Computed values

Crystal; Symmetry; Case; Functional; Remark; Result
NH2 adsorbed on Ir(111) precovered with 9.7 F per nm²; -; 1.03 nm² cell; RPBE//rev-vdW-DF2; the same calculation in rev-vdW-DF2 missed its lab check on clean surfaces; "ΔEf [NH3(g)/H2(g) reference] -0.36 eV; adsorption energy relative to that on the clean surface (positive = destabilized) -0.44 eV"
Mo((CH3)3CN)(N(CH3)2)2 adsorbed on Mo(321); -; -; RPBE//rev-vdW-DF2; the same calculation in rev-vdW-DF2 missed its lab check; E_form using solid Mo and CH4, NH3 and H2 gases as references 7.54 eV
CO-precovered Rh(111) (6.0 CO per nm²) with adsorbed CH2C(O)CHC(CH)O; -; surface cell area 1.01 nm²; RPBE//rev-vdW-DF2; the same calculation in rev-vdW-DF2 missed its lab check on clean surfaces; "E_f [CH4(g)/H2O(g)/H2(g) reference] 8.74 eV; adsorption energy relative to that on the clean surface (positive = destabilized) 0.86 eV"
cyclo[CH2CH2CHCHCH] adsorbed on Al-terminated Al3Ta(110); -; -; rev-vdW-DF2; this method missed its lab check; ΔEf [CH4(g)/H2(g) reference] 4.34 eV
SiH3SiH2 on the Si-terminated (111) surface of C54-phase TiSi2; -; -; optB88-vdW//rev-vdW-DF2; the same calculation in rev-vdW-DF2 missed its lab check; ΔEf [SiH4(g)/H2(g) reference] -0.48 eV
Al(CH3)2* on Al-terminated θ-CuAl2(001) with 10.9 N* per nm² already present; -; surface cell area 1.46 nm²; RPBE//rev-vdW-DF2; "the same calculation in rev-vdW-DF2 missed its lab check on clean surfaces; the surface itself rearranges; may include a further rebuilding of the surface"; "ΔEf (vs. Al(s), CH4(g), H2(g)) 1.01 eV; adsorption energy relative to that on the clean surface (positive = destabilized) -0.38 eV"
adsorbed Ta(CH3OH)(CH3O)2(NH) on ε-TaN(10-11) (N termination); -; -; optB88-vdW//rev-vdW-DF2; the same calculation in rev-vdW-DF2 missed its lab check; formation energy referenced to solid Ta and gas-phase CH4, H2O, NH3 and H2 -3.29 eV
Al(CH3)3Br adsorbed at the Al-terminated γ-TiAl(110) surface; -; -; RPBE//rev-vdW-DF2; the same calculation in rev-vdW-DF2 missed its lab check; E_form using solid Al and HBr, CH4 and H2 gases as references 0.84 eV
Ru(Me-amd) adsorbed on Ru(10-11); -; Me-amd: N,N'-dimethylacetamidinate; r2SCAN+rVV10//rev-vdW-DF2; the same calculation in rev-vdW-DF2 missed its lab check; E_form using solid Ru and CH4, NH3 and H2 gases as references 3.49 eV
CH2C(C)CH adsorbed on Al-terminated RuAl(100); -; -; rev-vdW-DF2; this method missed its lab check; ΔEf [CH4(g)/H2(g) reference] 5.83 eV
Ta-site vacancy in a-Cu50Ta50; -; unweighted average over sites; PBEsol on r2SCAN geometries; "not checked against measurements; a learned potential made the glass; only 2 sites gave a value; sites were chosen for an easy hop of the host's atom"; vacancy formation energy relative to bulk Ta 2.30 eV
orthorhombic nickel monosilicide (NiSi); Pnma, #62; V_Si^{0}, chemical potentials bounded by the elemental phases or spontaneous vacancy formation, competing compounds not considered; RPBE on r2SCAN geometries; not checked against measurements; "Ni-rich formation energy 0.56 eV; Si-rich formation energy 1.49 eV"
SiCl2SiCl3 adsorbed on Si-terminated IrSi(011) (axes b < a < c); -; -; r2SCAN+rVV10//rev-vdW-DF2; "the same calculation in rev-vdW-DF2 missed its lab check; some starts fell apart, so it may be short-lived"; E_f [HCl(g)/SiH4(g)/H2(g) reference] -6.16 eV
interstitial O in amorphous In-Ga-Zn oxide (In:Ga:Zn = 10:1:1); -; at a site where it rests at charge 0 as a peroxide ion, with O bonded to Zn at 2.10 Å, In at 2.28 Å, and O bonded to In at 2.18 Å, In at 2.19 Å, In at 2.37 Å, Fermi level at the conduction band minimum, against ½O2; HSE06 (relaxed in HSE06); "a learned potential made the glass; not checked against measurements, and a related check on crystals missed; one site in one model; includes a lasting rearrangement of the glass"; "formation energy at charge -1 1.01 eV; formation energy at charge -2 0.09 eV"
interstitially incorporated O2 molecule in amorphous indium-zinc oxide (In:Zn molar ratio of 1:3); -; at a site beside a void where it rests at charge 0 as a triplet O2 molecule, with O bonded to Zn at 2.23 Å, and O bonded to In at 2.48 Å, Fermi level at the conduction band minimum, against O2 gas; HSE06 (relaxed in HSE06); "a learned potential made the glass; not checked against measurements, and a related check on crystals missed; without dispersion; one site in one model"; "formation energy at charge 0 1.92 eV; formation energy at charge -1 0.76 eV; formation energy at charge -2 0.58 eV"
SiF2I adsorbed on Si-terminated hexagonal MoSi2(10-11); -; -; RPBE//rev-vdW-DF2; the same calculation in rev-vdW-DF2 missed its lab check; energy of formation from HF(g), SiH4(g), HI(g) and H2(g) -2.99 eV
F_O in amorphous Ga-Zn oxide (Ga:Zn = 2:1); -; on a threefold O site with Ga neighbors at 1.86, 1.92 and 2.02 Å in the pristine host, Fermi energy at the conduction band edge, with respect to ½F2 and ½O2; DD-PBE0; "a learned potential made the glass; not checked against measurements; one site in one model"; "formation energy at charge +1 0.25 eV; formation energy at charge -1 -0.75 eV"
an O vacancy in amorphous In-Ga oxide (In:Ga = 2:1); -; mean over sites, Fermi level at the conduction band minimum, against ½O2; DFT-HSE06; "a learned potential made the glass; not checked against measurements"; formation energy at charge +2 2.50 eV
CH3CHCH3 adsorbed on Al-terminated Al3Ti(110); -; -; RPBE//rev-vdW-DF2; the same calculation in rev-vdW-DF2 missed its lab check; ΔEf [CH4(g)/H2(g) reference] 2.58 eV
SiBr adsorbed on Si-terminated Mo3Si(110); -; -; optB88-vdW//rev-vdW-DF2; the same calculation in rev-vdW-DF2 missed its lab check; E_f [SiH4(g)/HBr(g)/H2(g) reference] -1.49 eV
SiH/RhSi(011) (MnP-type, Si-terminated, axes b < a < c); -; -; rev-vdW-DF2; this method missed its lab check; ΔEf [SiH4(g)/H2(g) reference] -0.63 eV
interstitial C near the interface of SiO2 on 4H-SiC(11-20); -; 4.7 Å into the amorphous SiO2 from interface 1, bonded to 2 O + 1 Si at charge +2, bonded to 1 O + 2 Si at charge -2, Fermi level at the VBM of 4H-SiC, against graphite; HISS; "one site in one model; includes a wider rearrangement of the stack; the defect moves or rebonds away from this site; not converged with the cell's size; not checked against measurements"; formation energy of the defect with charge q = +1 3.76 eV
a-InGaZnO (In:Ga:Zn = 3:2:1) with one O atom replaced by F; -; in place of O that had bonds to Ga (1.88 Å), Zn (1.98 Å) and In (2.36 and 2.58 Å), n-type limit (EF at CBM), ½F2 and ½O2 reservoirs; DFT-HSE06; "a learned potential made the glass; not checked against measurements; one site in one model"; formation energy at charge +1 -0.82 eV
Cl_O in amorphous In-Zn oxide (In:Zn = 1:2); -; O site originally coordinated by three Zn (1.92, 1.99, 2.08 Å) and one In (2.10 Å), EF at the CBM, referenced to ½Cl2 and ½O2; DFT-r2SCAN; "a learned potential made the glass; not checked against measurements; one site in one model"; formation energy at charge +1 1.06 eV
Cp adsorbed on Al/Ni-terminated NiAl(110) precovered with 12.8 Al per nm²; -; surface cell area 0.94 nm²; rev-vdW-DF2; this method missed its lab check on clean surfaces; "ΔEf [CH4(g)/H2(g) reference] 5.18 eV; adsorption energy relative to that on the clean surface (positive = destabilized) -0.20 eV"
SiCH3 adsorbed on Si-terminated NbSi2(10-12); -; -; rev-vdW-DF2; this method missed its lab check; E_f [CH4(g)/SiH4(g)/H2(g) reference] -0.65 eV
H interstitial near the interface of fully strained Al0.5Ga0.5N on GaN(0001); -; 5.3 Å into the GaN from interface 1, the Ga face, (0001), of GaN against Al0.5Ga0.5N, bonded to 1 N at charge +1, bonded to 3 Ga at charge -1, Fermi level at the VBM of GaN, against H2 molecules; HISS; "one site in one model; not checked against measurements"; "formation energy of the defect with charge q = +1 -1.21 eV; formation energy of the defect with charge q = 0 3.13 eV; formation energy of the defect with charge q = -1 5.56 eV"
CHCC adsorbed on the Cu(111) surface; -; -; r2SCAN+rVV10//rev-vdW-DF2; the same calculation in rev-vdW-DF2 missed its lab check; ΔEf [CH4(g)/H2(g) reference] 6.16 eV
interstitial H in amorphous In-Ga-Zn oxide (In:Ga:Zn = 1:1:2); -; mean over sites, Fermi level at the conduction band minimum, against ½H2; HSE06 (relaxed in HSE06); "a learned potential made the glass; not checked against measurements; some of its traps are shallow in r2SCAN, and may ionise in a larger cell"; formation energy at charge -1 0.52 eV
OSiO adsorbate on NiSi2(111), Si-terminated; -; -; RPBE//rev-vdW-DF2; the same calculation in rev-vdW-DF2 missed its lab check; E_f [H2O(g)/SiH4(g)/H2(g) reference] -1.91 eV
V_O defect in the interface region of a-Al2O3 on a-In3GaZn2O8; -; z = 2.8 Å into a-In3GaZn2O8 (z = 0 at interface 2), bonding neighbors: 1 Ga, 1 In, 1 Zn, EF = 0 at the a-In3GaZn2O8 VBM, O2 molecules as chemical potential reference; DFT-r2SCAN; "one site in one model; not converged with the cell's size; not checked against measurements"; formation energy of the defect with charge q = +1 2.28 eV
adsorbed CH2CC on Al/Rh-terminated RhAl(110); -; -; RPBE//rev-vdW-DF2; the same calculation in rev-vdW-DF2 missed its lab check; ΔEf [CH4(g)/H2(g) reference] 5.38 eV